First-principles data

crystal & space group & case & theory & remark & q$_{Bader}$ [e] & minimum N-Ta distance [Å] \\
\hline
TaN (1 1 0) & #225 & 15.5 Å slab, a cut that shares one atomic plane's atoms between the two sides, with N outermost on one side and Ta on the other, reconstructed in a cell of 3.11 × 8.79 Å, on the side cut with N outermost, for the N atom 1.52 Å below the outermost atom & DFT (r2SCAN) & in r2SCAN the structure is unstable, or nearly so, even before it's strained; may depend on the slab's thickness; r2SCAN probably overstates the clean faces' magnetism; the clean faces are a reconstruction, which may need heat to form; the slab may have begun to change phase, so it may depend on the thickness; the slab has begun to turn into another phase & -1.55 & 1.942 \\